Compound & Symmetry & System & Method & Remark & Result \\
\hline
GaAl3S6 & R3, #146 & [0001] axis strained uniaxially by +1.5% & GGA-PBE & - & energy relative to the unstrained cell 1.834 meV/atom; uniaxial stress, positive in tension 2.202 GPa \\
Pd2GeAl & C222, #21 & - & LDA & doubtful: it includes the strain energy of another functional's geometry & formation energy -0.44 eV/atom \\